First-principles data

Q: What does HISS give for interstitial O in amorphous In-Zn oxide (In:Zn = 2:1) (at a site where it rests at charge 0 as a peroxide ion, with O bonded to In at 2.11 Å, In at 2.23 Å, and O bonded to Zn at 1.97 Å, In at 2.20 Å, Fermi level at the conduction band minimum, against ½O2) (remark: a learned potential made the glass; not checked against measurements, and a related check on crystals missed; a single hole may be bound too weakly; one site in one model)?
A: The formation energy of the defect in the -1 charge state is 0.28 eV.

Task: estimate the r2SCAN+rVV10//rev-vdW-DF2 result for Al(acac)I adsorbed on Al/Ni-terminated NiAl(110) (acac: acetylacetonate) (remark: the same calculation in rev-vdW-DF2 missed its lab check; some starts fell apart, so it may be short-lived).
Answer: formation energy referenced to solid Al and gas-phase CH4, H2O, HI and H2 1.41 eV